Calculated properties

Hf1 O4 Sr2 (P4<sub>2</sub>/ncm, no. 138) by DD-r2SCANH with spin-orbit coupling → bandgap difference (lowest direct − fundamental, DD-r2SCANH) 0.04 eV